Relaxed structures from a DFT study of F on O's site next to interstitial F in InGaZnO4 (P2/m)

They can include metastable forms and reference structures, such as a clean host or a free molecule. Learned potentials proposed many of the starting structures, and made any amorphous part.

A periodic cell (F2Ga24In24O95Zn24), relaxed in HSE06:
169
Lattice="-6.6269 -7.6318 8.5523 -6.6422 7.5823 -8.6074 -3.3892 -9.5682 -8.6349" pbc="T T T"
O -9.978 -1.916 -14.931
O -13.343 -5.797 -12.834
O -6.703 -5.761 -12.836
O -8.362 -2.916 -12.83
O -10.03 -0.078 -12.766
O -10.01 -5.777 -12.699
O -11.652 -2.936 -12.682
O -8.313 2.836 -12.64
In -11.678 -4.845 -11.677
In -8.357 -4.813 -11.728
In -10.01 -1.979 -11.678
In -6.699 -1.951 -11.701
In -8.343 0.895 -11.693
O -11.707 -6.76 -10.683
O -6.719 -3.865 -10.703
O -8.361 -1.024 -10.685
O -8.321 -6.697 -10.606
O -9.996 -3.886 -10.566
Zn -9.794 -9.394 -8.728
Zn -11.691 -6.785 -8.68
Zn -5.051 -6.678 -8.713
Ga -8.254 -6.634 -8.686
Zn -6.671 -3.814 -8.719
Zn -8.34 -1.004 -8.698
Zn -9.971 1.835 -8.679
Ga -6.687 -9.573 -8.62
Ga -13.475 -9.457 -8.648
Ga -10.011 -3.887 -8.62
Ga -11.655 -1.061 -8.612
Ga -5.053 -1.006 -8.617
Ga -6.686 1.851 -8.606
Ga -8.319 4.706 -8.581
F -11.664 -8.926 -8.428
O -6.726 -7.684 -8.415
O -13.593 -7.573 -8.423
O -8.358 -4.794 -8.402
O -10.039 -2.009 -8.417
O -6.711 3.727 -8.393
O -9.8 -7.475 -8.292
O -11.613 -4.802 -8.327
O -4.996 -4.754 -8.306
O -6.639 -1.911 -8.293
O -8.271 0.922 -8.288
O -13.377 -9.623 -6.541
O -6.737 -9.595 -6.472
O -10.037 -3.893 -6.457
O -11.681 -1.063 -6.451
O -9.948 -9.564 -6.441
O -15.09 -6.723 -6.393
O -11.601 -6.702 -6.392
O -13.257 -3.852 -6.369
O -3.424 -3.841 -6.425
O -5.058 -1.015 -6.409
O -6.701 1.84 -6.421
O -8.344 4.701 -6.441
O -8.337 -6.719 -6.335
O -4.977 -6.644 -6.314
O -6.602 -3.793 -6.299
O -8.262 -0.964 -6.318
O -9.902 1.883 -6.329
O -4.916 4.776 -6.345
Ga -14.989 -10.533 -6.226
Ga -8.335 -10.525 -6.171
Zn -13.363 -7.652 -6.158
Ga -9.953 -7.643 -6.214
Ga -11.639 -4.822 -6.184
Zn -11.678 -10.538 -6.098
Zn -5.033 -10.513 -6.058
Zn -6.665 -7.661 -6.051
Ga -3.38 -7.621 -6.101
Zn -8.316 -4.791 -6.068
Ga -5.005 -4.774 -6.109
Ga -6.652 -1.924 -6.098
Ga -8.292 0.913 -6.113
Zn -6.637 3.778 -6.052
Zn -9.969 -1.963 -6.047
Zn -3.356 -1.92 -6.016
Zn -5.001 0.916 -6.03
O -10.012 -7.703 -4.255
O -10.013 -13.368 -4.152
O -8.354 -10.524 -4.239
O -13.304 -7.674 -4.151
O -11.651 -4.82 -4.233
O -5 -4.798 -4.167
O -13.287 -1.971 -4.204
O -6.671 -1.93 -4.152
O -8.306 0.903 -4.165
O -11.648 -10.525 -4.142
O -6.631 -7.677 -4.065
O -8.3 -4.793 -4.082
O -9.94 -1.936 -4.053
O -11.597 0.911 -4.088
O -3.319 -1.912 -4.031
O -4.985 0.933 -4.037
In -11.658 -6.737 -3.153
In -8.332 -6.733 -3.151
In -11.675 -12.438 -3.137
In -8.366 -12.42 -3.139
In -10.009 -9.574 -3.117
In -6.68 -9.578 -3.074
In -13.29 -3.871 -3.082
In -9.985 -3.88 -3.108
In -6.65 -3.866 -3.085
In -11.629 -1.001 -3.071
In -9.967 1.877 -3.075
In -6.648 1.879 -3.055
In -3.317 1.89 -3.09
In -5.011 -6.713 -3.047
In -3.341 -3.833 -3.033
In -8.319 -0.997 -3.018
In -4.992 -0.983 -3.041
In -1.672 -0.968 -3.031
O -11.703 -14.35 -2.149
O -6.725 -11.496 -2.094
O -8.366 -8.637 -2.105
O -10.008 -5.817 -2.133
O -3.364 -5.757 -2.052
O -11.637 -2.927 -2.079
O -8.41 -14.3 -2.037
O -10.022 -11.47 -2.008
O -11.666 -8.632 -2.008
O -13.293 -5.786 -1.995
O -6.67 -5.787 -1.958
O -8.293 -2.984 -1.958
O -5.022 -2.905 -2.048
O -6.662 -0.054 -2.025
O -5.014 -8.63 -1.941
O -1.672 -2.865 -1.913
O -9.991 -0.002 -1.944
O -3.321 0.004 -1.926
Zn -10.007 -5.887 -0.161
Ga -8.486 -14.245 -0.105
Zn -6.683 -11.481 -0.104
Ga -10.042 -11.448 -0.056
Zn -8.327 -8.639 -0.12
Ga -8.355 -3.228 -0.061
Zn -11.61 -2.887 -0.092
Zn -4.98 -2.895 -0.073
Ga -6.648 -5.838 -0.025
F -8.919 -1.497 0.023
O -10.066 -9.581 0.146
O -8.444 -12.401 0.153
O -11.722 -6.778 0.166
O -5.034 -6.764 0.197
O -6.673 -3.961 0.187
O -1.713 -0.992 0.216
O -10.012 -15.229 0.259
O -6.624 -9.542 0.286
O -8.274 -6.707 0.292
O -9.989 -3.995 0.294
O -3.274 -3.81 0.319
O -4.888 -0.953 0.295
O -11.628 -0.932 0.286
O -6.688 -5.8 2.15
O -8.337 -2.922 2.064
O -4.915 -2.841 2.247
O -8.255 -8.594 2.253
O -9.9 -5.753 2.3
Ga -8.29 -6.715 2.448
Ga -9.943 -3.861 2.42
Zn -8.349 -12.387 2.533
Ga -6.642 -9.558 2.46
Zn -4.974 -6.705 2.54
Zn -6.633 -3.849 2.511
Ga -3.297 -3.814 2.466
O -8.294 -6.71 4.39
In -6.643 -5.726 5.482
O -6.663 -7.632 6.51
Zn -6.664 -7.594 8.496

A periodic cell (F2Ga24In24O95Zn24, charge +1, net moment 1 μB), relaxed in HSE06:
169
Lattice="-6.6269 -7.6318 8.5523 -6.6422 7.5823 -8.6074 -3.3892 -9.5682 -8.6349" pbc="T T T"
O -9.616 -2.328 -15.28
O -9.99 -0.074 -12.866
O -13.354 -5.806 -12.813
O -6.691 -5.767 -12.769
O -9.972 -5.774 -12.668
O -11.6 -2.955 -12.737
O -8.338 -2.945 -12.72
O -8.317 2.841 -12.668
In -11.668 -4.847 -11.69
In -10.017 -1.966 -11.654
In -8.339 0.904 -11.714
In -8.354 -4.853 -11.588
In -6.677 -1.941 -11.603
O -11.703 -6.758 -10.684
O -8.383 -0.996 -10.685
O -6.727 -3.864 -10.643
O -8.338 -6.765 -10.517
O -10.017 -3.877 -10.55
Zn -11.678 -6.737 -8.698
Zn -6.705 -3.809 -8.659
Zn -8.36 -0.974 -8.694
Ga -13.322 -9.608 -8.631
Ga -8.37 -6.747 -8.576
Zn -5.06 -6.633 -8.635
Ga -10.024 -3.874 -8.605
Ga -5.027 -0.969 -8.597
Ga -6.686 1.855 -8.614
O -13.397 -7.738 -8.399
O -8.407 -4.854 -8.415
O -4.982 -4.677 -8.398
O -10.061 -1.988 -8.448
O -6.72 3.735 -8.391
O -6.759 -7.775 -8.299
O -9.975 -7.672 -8.298
O -11.624 -4.801 -8.319
O -6.642 -1.86 -8.314
O -8.287 0.955 -8.299
O -13.338 -9.68 -6.519
O -15.033 -6.736 -6.489
O -8.398 -6.733 -6.462
O -10.046 -3.874 -6.472
O -3.381 -3.783 -6.461
O -11.68 -1.032 -6.469
O -10.008 -9.561 -6.368
O -11.613 -6.694 -6.363
O -4.978 -6.366 -6.389
O -13.244 -3.829 -6.365
O -6.643 -3.735 -6.36
O -5.052 -0.993 -6.437
O -6.703 1.833 -6.43
O -8.344 4.621 -6.43
O -8.29 -0.937 -6.338
O -9.927 1.875 -6.32
O -4.849 4.679 -6.318
F -6.944 -9.723 -6.201
F -4.904 -8.695 -6.206
Ga -10.002 -7.665 -6.167
Ga -3.45 -7.475 -6.177
Ga -11.643 -4.811 -6.171
Zn -11.662 -10.585 -6.054
Ga -8.525 -10.643 -6.123
Zn -4.856 -10.649 -6.102
Zn -13.339 -7.703 -6.111
Zn -6.613 -7.505 -6.1
Zn -8.337 -4.782 -6.077
Ga -5.005 -4.585 -6.082
Zn -9.99 -1.943 -6.053
Ga -6.674 -1.87 -6.139
Zn -3.325 -1.867 -6.057
Ga -8.308 0.934 -6.124
Zn -4.991 0.939 -6.052
Ga -14.768 -10.716 -5.999
Zn -6.612 3.744 -6.02
O -8.405 -10.577 -4.215
O -9.997 -7.681 -4.237
O -11.644 -4.812 -4.229
O -5.008 -4.715 -4.161
O -13.272 -1.963 -4.211
O -6.668 -1.916 -4.196
O -8.306 0.924 -4.176
O -10.006 -13.392 -4.067
O -11.66 -10.536 -4.08
O -13.292 -7.691 -4.13
O -6.647 -7.633 -4.134
O -8.291 -4.779 -4.1
O -9.959 -1.926 -4.071
O -3.317 -1.905 -4.067
O -4.968 0.96 -4.063
O -11.61 0.909 -4.047
In -6.674 -9.572 -3.173
In -8.352 -12.445 -3.061
In -10.002 -9.57 -3.093
In -11.648 -6.716 -3.133
In -8.323 -6.707 -3.124
In -5.012 -6.686 -3.106
In -13.292 -3.867 -3.102
In -9.975 -3.856 -3.103
In -8.311 -0.982 -3.066
In -5.005 -0.973 -3.11
In -9.959 1.863 -3.061
In -3.311 1.899 -3.078
In -11.664 -12.44 -3.041
In -6.664 -3.825 -3.049
In -3.34 -3.809 -3.034
In -11.626 -1.004 -3.044
In -6.637 1.872 -3.042
O -11.713 -14.38 -2.068
O -6.691 -11.461 -2.119
O -8.326 -8.629 -2.143
O -9.997 -5.782 -2.123
O -3.372 -5.757 -2.095
O -11.646 -2.935 -2.083
O -6.65 -0.043 -2.055
O -9.976 -11.458 -1.987
O -11.642 -8.601 -1.989
O -5.028 -8.602 -2.002
O -13.301 -5.775 -2.005
O -6.659 -5.753 -1.985
O -8.314 -2.892 -1.971
O -5.015 -2.853 -2.049
O -3.326 -0.012 -1.983
O -8.358 -14.35 -1.943
O -1.676 -2.844 -1.918
O -9.947 -0.033 -1.937
Zn -8.305 -8.604 -0.161
Zn -6.677 -11.455 -0.127
Zn -9.959 -5.774 -0.144
Zn -3.353 -5.742 -0.104
Zn -11.611 -2.971 -0.097
Zn -4.995 -2.883 -0.072
Zn -6.635 -0.036 -0.077
Ga -3.355 -0.029 -0.126
Zn -0.069 0.016 -0.052
Ga -8.368 -14.33 -0.004
Ga -9.998 -11.437 -0.05
Ga -5.027 -8.606 -0.043
Ga -6.662 -5.762 -0.04
Ga -8.309 -2.918 -0.032
Ga -1.702 -2.892 0.015
O -10.03 -9.549 0.135
O -11.571 -0.988 0.105
O -8.395 -12.439 0.155
O -11.69 -6.721 0.159
O -5.058 -6.733 0.154
O -6.705 -3.885 0.157
O -8.341 -1.042 0.173
O -9.987 -15.25 0.331
O -6.619 -9.524 0.273
O -8.258 -6.682 0.273
O -9.89 -3.851 0.273
O -3.297 -3.811 0.311
O -1.814 -0.998 0.309
O -4.902 -0.928 0.389
O -6.672 -5.785 2.138
O -8.315 -2.937 2.155
O -8.225 -8.567 2.264
O -9.875 -5.751 2.262
O -4.954 -2.906 2.262
Ga -6.624 -9.541 2.443
Ga -8.262 -6.704 2.438
Zn -8.323 -12.373 2.504
Ga -9.878 -3.899 2.471
Ga -3.319 -3.842 2.489
Zn -4.983 -6.701 2.57
Zn -6.651 -3.89 2.589
O -8.28 -6.682 4.39
In -8.289 -8.6 5.45
In -6.639 -5.733 5.559
O -6.695 -7.655 6.541

A periodic cell (F2Ga24In24O95Zn24), relaxed in HSE06:
169
Lattice="-6.6269 -7.6318 8.5523 -6.6422 7.5823 -8.6074 -3.3892 -9.5682 -8.6349" pbc="T T T"
O -9.706 -2.037 -14.978
O -13.355 -5.795 -12.817
O -6.69 -5.773 -12.777
O -10.037 -0.086 -12.836
O -9.99 -5.769 -12.682
O -8.314 -2.952 -12.748
O -11.635 -2.935 -12.713
O -8.324 2.826 -12.675
In -11.675 -4.839 -11.691
In -10.009 -1.971 -11.69
In -8.354 0.895 -11.716
In -8.354 -4.835 -11.643
In -6.692 -1.956 -11.635
O -11.7 -6.752 -10.692
O -8.382 -1.003 -10.684
O -10.016 -3.874 -10.559
O -6.729 -3.873 -10.64
O -8.356 -6.743 -10.545
Zn -11.684 -6.747 -8.705
Zn -6.702 -3.824 -8.661
Zn -8.356 -0.98 -8.699
Ga -15.007 -6.767 -8.598
Ga -8.382 -6.742 -8.607
Zn -5.048 -6.666 -8.601
Ga -10.025 -3.874 -8.619
Ga -5.033 -0.975 -8.593
Ga -6.684 1.864 -8.614
O -13.387 -7.751 -8.426
O -6.793 -7.752 -8.352
O -8.414 -4.854 -8.407
O -4.987 -4.699 -8.36
O -10.061 -1.99 -8.434
O -6.713 3.743 -8.392
O -9.975 -7.671 -8.302
O -11.622 -4.805 -8.322
O -6.644 -1.874 -8.3
O -8.284 0.952 -8.295
O -13.313 -9.652 -6.503
F -5.131 -8.667 -6.543
O -15.051 -6.782 -6.493
O -8.403 -6.733 -6.453
O -10.049 -3.876 -6.467
O -3.374 -3.778 -6.454
O -11.686 -1.03 -6.466
O -10.017 -9.566 -6.369
O -11.61 -6.698 -6.365
O -13.253 -3.84 -6.364
O -5.052 -0.991 -6.433
O -6.7 1.847 -6.436
O -8.343 4.677 -6.423
O -4.91 -6.401 -6.346
O -6.629 -3.752 -6.345
O -8.283 -0.939 -6.335
O -9.922 1.888 -6.319
O -4.879 4.729 -6.302
Ga -10.001 -7.671 -6.162
Ga -3.433 -7.689 -6.186
Ga -11.645 -4.816 -6.176
Ga -8.558 -10.665 -6.088
Ga -14.838 -10.619 -6.116
Zn -4.826 -10.568 -6.071
F -6.981 -9.794 -6.107
Zn -13.342 -7.703 -6.116
Zn -6.618 -7.449 -6.079
Zn -8.338 -4.781 -6.081
Ga -4.984 -4.621 -6.082
Zn -9.991 -1.941 -6.062
Ga -6.668 -1.884 -6.138
Ga -8.302 0.937 -6.132
Zn -4.992 0.945 -6.052
Zn -11.679 -10.584 -6.044
Zn -3.326 -1.868 -6.042
Zn -6.621 3.771 -6.035
O -8.45 -10.598 -4.175
O -10.003 -7.69 -4.227
O -11.646 -4.826 -4.236
O -13.278 -1.965 -4.215
O -6.661 -1.919 -4.193
O -8.295 0.929 -4.19
O -10.013 -13.408 -4.051
O -11.651 -10.548 -4.069
O -13.299 -7.685 -4.126
O -6.657 -7.637 -4.121
O -8.291 -4.785 -4.099
O -5.01 -4.713 -4.15
O -9.954 -1.929 -4.08
O -3.311 -1.902 -4.057
O -4.963 0.958 -4.064
O -11.615 0.911 -4.048
In -6.691 -9.575 -3.156
In -10.017 -9.579 -3.06
In -11.656 -6.722 -3.128
In -8.33 -6.71 -3.115
In -5.013 -6.691 -3.102
In -13.297 -3.876 -3.118
In -9.976 -3.861 -3.117
In -8.303 -0.982 -3.075
In -4.997 -0.971 -3.099
In -9.955 1.867 -3.073
In -6.637 1.88 -3.054
In -3.312 1.902 -3.068
In -11.669 -12.451 -3.033
In -8.362 -12.455 -3.04
In -6.663 -3.828 -3.044
In -3.341 -3.813 -3.034
In -11.618 -1.006 -3.036
O -11.719 -14.382 -2.057
O -6.701 -11.468 -2.103
O -8.336 -8.629 -2.125
O -10.004 -5.783 -2.12
O -3.372 -5.753 -2.082
O -11.649 -2.955 -2.111
O -6.644 -0.037 -2.059
O -9.992 -11.475 -1.958
O -11.661 -8.608 -1.984
O -5.032 -8.608 -1.988
O -13.308 -5.777 -2.003
O -6.663 -5.756 -1.979
O -8.318 -2.898 -1.974
O -5.015 -2.852 -2.04
O -9.922 -0.023 -1.974
O -3.321 -0.012 -1.977
O -8.343 -14.348 -1.945
O -1.677 -2.863 -1.923
Zn -6.684 -11.463 -0.113
Zn -8.311 -8.604 -0.138
Zn -9.964 -5.769 -0.138
Zn -3.352 -5.736 -0.094
Zn -11.598 -2.935 -0.123
Zn -4.991 -2.872 -0.06
Zn -6.616 -0.039 -0.075
Ga -3.321 -0.017 -0.11
Ga -10.003 -11.452 -0.026
Ga -5.03 -8.606 -0.045
Ga -6.666 -5.76 -0.033
Ga -8.309 -2.915 -0.03
Ga -1.692 -2.88 0.018
Zn -13.228 -0.085 -0.027
Ga -9.932 -0.065 -0.029
O -10.038 -9.556 0.134
O -8.396 -12.453 0.169
O -11.693 -6.725 0.159
O -5.058 -6.73 0.164
O -6.704 -3.883 0.152
O -11.495 -1.019 0.169
O -8.322 -1.043 0.157
O -9.972 -15.272 0.264
O -6.622 -9.528 0.283
O -8.264 -6.678 0.273
O -9.893 -3.849 0.285
O -3.288 -3.803 0.325
O -1.771 -1.002 0.27
O -4.877 -0.919 0.392
O -6.679 -5.787 2.137
O -8.318 -2.934 2.157
O -8.232 -8.56 2.257
O -9.881 -5.734 2.265
O -4.971 -2.918 2.264
Ga -6.63 -9.545 2.445
Zn -8.339 -12.425 2.495
Ga -8.272 -6.695 2.456
Ga -9.907 -3.866 2.461
Ga -3.307 -3.818 2.486
Zn -4.984 -6.695 2.574
Zn -6.666 -3.898 2.609
O -8.278 -6.686 4.403
In -8.278 -8.601 5.481
In -6.636 -5.745 5.603
O -6.67 -7.675 6.563
